optB88-vdW//r2SCAN+rVV10 gives the reaction Mo(C6H6)2 → C12H11Mo* + H* (by C-H scission) at a full inhibitor layer of bis(dimethylamino)dimethylsilane (bound by SiMe2(NMe2)2 → SiC4H12N* + C2H6N*; 1.3 per nm²), less one molecule per cell, on W (110), bare (1.48 nm² periodic slab model) (remark: not checked against measurements; a structure isn't fully relaxed) a transition-state energy (relative to the separated reactants) of -2.92 eV, a shift of the transition-state energy by the inhibitor (inhibited less uninhibited surface, each at its best site) of -0.06 eV and a reaction energy (from the separated reactants to the adsorbed products) of -3.55 eV.
HSE gives an antimony substitutional on molybdenum (SbMo) in molybdenite (MoS2) (P6_3/mmc, No. 194) (atoms exchanged with reservoirs of the pure elements) (remark: a hybrid suits this metal reservoir poorly; not checked against measurements) a formation energy with Fermi level in mid gap of 5.37 eV, a most stable charge with Fermi level in mid gap of -1 e, a formation energy with Fermi level at valence band top (charge 0) of 5.87 eV and a formation energy with Fermi level at valence band top (charge -1) of 6.09 eV.
r2SCAN-D4//ωB97X-D3(BJ) gives the gas-phase dissociation MgH(OMe) → Mg(OMe) + H (remark: not checked against measurements) a bond dissociation energy at 0 K of 2.83 eV.
ωB97M-V//ωB97X-D3(BJ) predicts that gaseous ZrH (name: zirconium monohydride) (remark: not checked against measurements) has an anion vertical detachment energy of 0.77 eV.
RPBE on rescaled rev-vdW-DF2 geometries gives atomic B on the Ru/Si-terminated CsCl-type RuSi(110) surface (B at its most stable site, 1.4 atoms/nm²) (remark: the same calculation in rev-vdW-DF2 missed its lab check on pure metals) an adsorption energy (B taken from gaseous BH3 minus 3/2 H2, negative if exothermic) of 0.14 eV.
r2SCAN on r2SCAN+rVV10 geometries gives one Ar atom in SiO2 glass of ordinary density modelled by the bond-switching method (lowest-energy site in one cell, centered 3.2 Å from the nearest atom of the pristine glass, shortest contact Ar–O 3.22 Å) (remark: not checked against measurements; the glass is a bond-switching model) a solution energy (from the free gas, negative if bound) of -0.07 eV.
rev-vdW-DF2 gives the surface reaction CH3CH2C(O)CHCCC* + O* ⟶ CH3CHC(O)CHCCC* + OH* on the Ir(211) slab (remark: this method missed its lab check) an activation barrier from the separately adsorbed reactants of 1.58 eV.
DD-r2SCAN predicts that an osmium substitutional on silicon (OsSi) in beta-Si3N4 (overall spin moment 1 μB when the defect charge is -3, 2 μB when it is -4) (remark: one charge is never the lowest (negative U); the spin is unsure; an unsure charge correction; such values missed their lab check) has a relaxation energy (charge -3, from the geometry of charge -4) of 1.02 eV, a Huang Rhys factor (charge -3, from the geometry of charge -4) of 21, an effective phonon energy (charge -3, along the -3/-4 configuration coordinate) of 42 meV, a relaxation energy (charge -4, from the geometry of charge -3) of 1.13 eV, a Huang Rhys factor (charge -4, from the geometry of charge -3) of 22 and an effective phonon energy (charge -4, along the -3/-4 configuration coordinate) of 45 meV.
HSE06 on r2SCAN geometries predicts that an O atom (bonded to 1 In, 1 Ga and 2 Zn; 3.13 Å from the defect) at an O vacancy (charge +2; the missing O was bonded to 1 In, 1 Ga and 1 Zn; nearest metals Ga at 2.3 Å, Zn at 2.4 Å, In at 2.5 Å, Ga at 2.7 Å and Zn at 3.2 Å) in amorphous oxide with a metal composition of In:Ga:Zn = 1:3:6 (remark: such values missed their lab check; a learned potential made the glass) has a quadrupole coupling C_Q of ¹⁷O of -3.69 MHz.
HSE gives a titanium substitutional on gallium (TiGa) in CuAu-ordered GaAlAs2 (P-4m2, No. 115) (ordered alloy) (remark: less sure for a partly filled d or f shell; this method missed its lab check) a transition level above valence band (+1/0) of 0.45 eV, a transition level below conduction band (+1/0) of 1.39 eV, a transition level above valence band (0/-1) of 1.44 eV and a transition level below conduction band (0/-1) of 0.41 eV.
scalar-relativistic CCSD(T) gives a neutral P atom interacting with a neutral Pb atom in vacuum (lowest-energy electronic solution found, vs. two non-interacting atoms) (remark: not checked against measurements; lacks spin-orbit coupling, which matters here) an interaction energy (1 Å apart) of 147.3 eV, an interaction energy (1.1 Å apart) of 95.38 eV, an interaction energy (1.2 Å apart) of 62.67 eV, an interaction energy (1.3 Å apart) of 41.26 eV, an interaction energy (1.4 Å apart) of 26.83 eV and an interaction energy (1.5 Å apart) of 16.93 eV.
transition-state theory on r2SCAN+rVV10 gives the reaction RuO4 → RuO3* + O* at a full inhibitor layer of ethanethiol (bound by EtSH → C2H5S* + ½ H2; 6.3 per nm²) on bare Ru(0001) (1.57 nm² cell, gas at 10 Pa) (remark: not checked against measurements; each molecule is taken to wait as the bound ion; from a constrained structure, not a true saddle; the adsorbed precursor is ionized, so this holds only at about one per cell; the inhibitors move aside, over an unknown barrier; the rate leaves out the wait in a deeper state, so may be far too fast; the top may be a constrained point on the way into the layer; with estimated vibrations) a Arrhenius activation energy of the reaction from the adsorbed state (250 °C) of 1.00 eV, a log10 of the prefactor of the reaction from the adsorbed state in s⁻¹ (250 °C) of 11.7 and a log10 of the rate constant of the reaction from the adsorbed state in s⁻¹ (250 °C) of 2.0.
r²SCAN predicts that interstitial O in amorphous Ga2O3 (charge -2, as an oxide ion, with O bonded to Ga at 1.85 Å, Ga at 1.91 Å, Ga at 1.94 Å) (remark: a learned potential made the glass) has a highest harmonic wavenumber of the defect's atoms, with the host held of 659 cm-1 and a Bader charge of that O of -1.32 e.
PBE0-D3(BJ)//ωB97X-D3(BJ) predicts that the gas-phase dissociative ionization e⁻ + Cu(acac)(N2) → Cu(N2)⁺ + acac + 2 e⁻ (acac: acetylacetonato) (remark: not checked against measurements) has a thermochemical threshold energy at 0 K of 10.94 eV.
transition-state theory on r2SCAN+rVV10 with PBEsol's prefactor gives an isolated Cu adatom on Rh(111) under 3% biaxial compressive strain (remark: not checked against measurements; the slab's magnetism may be an artefact; only a scale, as the barrier is under 3 kT) a rate per path of hopping in the easiest direction (250 °C) of 1.7e+11 s⁻¹ and a rate per path of hopping in the easiest direction (400 °C) of 3e+11 s⁻¹.
r²SCAN gives the rock-salt TiN(111)–fcc Al(111) boundary where TiN ends in a plane of N atoms (bottom-up, ≤ 3% lattice strain, aligned close-packed directions) (remark: an idealized interface) a net Bader charge per area of the lower TiN of -20.6 e/nm² and a net Bader charge per area of the upper Al of 20.6 e/nm².
HSE06 on r2SCAN geometries gives an In atom (neighbours O at 2.07, 2.22, 2.25, 2.26 and 2.31 Å; H at 1.88 Å; nearest metal Ga at 2.97 Å; 1.88 Å from the defect) at an O vacancy holding one H (charge -1; as H on metal; the missing O was bonded to 2 In and 1 Ga; nearest metals Ga at 1.6 Å, In at 1.9 Å, In at 2.3 Å, In at 3.2 Å and Zn at 3.3 Å) in amorphous In-Ga-Zn oxide (In:Ga:Zn = 1:2:1) (remark: such values missed their lab check, which had only other elements; a learned potential made the glass; metals trap two of the electrons, and in HSE06 such forms are almost never as stable as charge +1) a quadrupole coupling C_Q of ¹¹⁵In of -196 MHz and a field-gradient asymmetry η of 0.66.
r2SCAN+rVV10//rev-vdW-DF2 gives dissociation of adsorbed MoO2Br into MoO2* and Br* on Si-terminated t-MoSi2(112) (tetragonal) (remark: this method puts whole depositions too far uphill; the surface itself rearranges) a reaction energy (each species adsorbed separately) of -0.31 eV.
r²SCAN gives the MnP-type NiSi(010) / 4 atomic planes of hcp Ti(0001) / MnP-type NiSi(010) junction (listed from the bottom up, matched at 1:4:1 surface cells, strained by up to 3.4%, each crystal's close-packed rows turned from the last one's by 13° then 13°) (remark: this method missed its lab check; an idealized interface; a layer is distorted or partly rebuilt) a work of adhesion (between the Ti and the upper NiSi) of 4.53 J/m².
r²SCAN predicts that a Ga atom (bonded to 4 O; 2.68 Å from the defect) at interstitial H (charge +1; as a hydroxyl; nearest metals Ga at 2.5 Å, Ga at 2.7 Å, In at 2.8 Å, Ga at 3.3 Å and Ga at 3.9 Å) in low-density a-InGaZnO4 model with ρ = 4.75 g·cm⁻³ (remark: not checked against measurements; a learned potential made the glass; includes a lasting rearrangement of the glass; without the cell's charged background, about 0.2 eV higher per unit of positive charge; with the core hole its sign may differ) has an initial-state Ga 1s binding-energy shift (relative to its element's mean in the defect-free film) of 0.54 eV and an initial-state Ga 1s binding-energy shift (relative to the same atom without the defect) of -0.07 eV.
PBE0-D3(BJ)//ωB97X-D3(BJ) gives the gas-phase dissociative ionization e⁻ + GeEt2 → GeEt⁺ + C2H5 + 2 e⁻ (remark: not checked against measurements) a thermochemical threshold energy at 0 K of 9.28 eV.
optB88-vdW//rev-vdW-DF2 predicts that the surface reaction MoCl4* + H* ⟶ MoCl3* + HCl* on the Mo(321) slab (remark: the same calculation in rev-vdW-DF2 missed its lab check; probably too high; only an estimate, as no saddle converged; a reactant or product has no intact minimum) has an activation barrier from the separately adsorbed reactants of 2.93 eV.
LAK on r2SCAN geometries predicts that an O atom (bonded to 4 In; 3.02 Å from the defect) at an O vacancy (charge +2; the missing O was bonded to 4 In; nearest metals In at 2.3 Å, In at 2.4 Å, In at 2.4 Å, In at 2.8 Å and In at 3.4 Å) in amorphous oxide with a metal composition of In:Ga:Zn = 10:1:1 (remark: such values missed their lab check; a learned potential made the glass) has a quadrupole coupling C_Q of ¹⁷O of 1.70 MHz.
r2SCAN on r2SCAN+rVV10 geometries predicts that a free-standing (-111) film of 5 cation layers cut from monoclinic (P21/c) Hf0.5Zr0.5O2 (Hf and Zr in alternate planes, with 4 × (O replaced by 2 F) on each face per 44 Å² cell) (remark: not checked against measurements) has a surface energy (mean of both faces, relative to the crystal and free HF and H2O at 0 K) of -1.18 J/m², an energy relative to the bulk monoclinic (P21/c) phase and free HF and H2O at 0 K of -323.4 meV per cation, an energy change from the bare film (per O replaced by 2 F, taking up HF and giving off H2O, negative if favorable) of -1.629 eV and a magnitude of the difference between its faces' vacuum levels of 0.05 eV.